A neutral Hf vacancy in HfSiC2 [R3m] (28-atom cell, from the pure elements) was studied in GGA-PBEsol (remark: doubtful: it includes the strain energy of another functional's geometry), where its formation energy equals 7.54 eV.

Within LDA, a S_W (q = 0) center in a sheet of tungsten sulfide WS2 (36-atom cell, S-rich) (remark: doubtful: it includes the strain energy of another functional's geometry) is found to have a formation energy of 2.68 eV.

Within LDA, a F_i (q = 0) center in monoclinic NaOH (24-atom cell, from the pure elements) (remark: doubtful: it includes the strain energy of another functional's geometry) is found to have a formation energy of -2.20 eV.

A Vac_Ga (q = 0) center (next to 1 Ga and 3 Se) in In2Ga2SSe3 [#156] (32-atom cell, from the pure elements) was studied in r2SCAN+D3(BJ) (remark: doubtful: it includes the strain energy of another functional's geometry), where its formation energy equals 3.13 eV.